| formula | space group | system | functional | work function Φ [eV] |
|---|---|---|---|---|
| (0001) Pt3Te8 surface | R-3 | 7.2 Å film | LDA | 4.90 |
| LaYBi | P4/nmm | (100) surface, 11.5 Å film | r²SCAN+SOC | 3.15 |
| (10-10) CuPt2Si2Sr surface | P-3m1 | 14.4 Å film | mBEEF | 4.50 |
| La3Y2Au3 | - | (001) film, about 11 Å thick (on the ordered crystal's own axes) | mBEEF | 2.98 |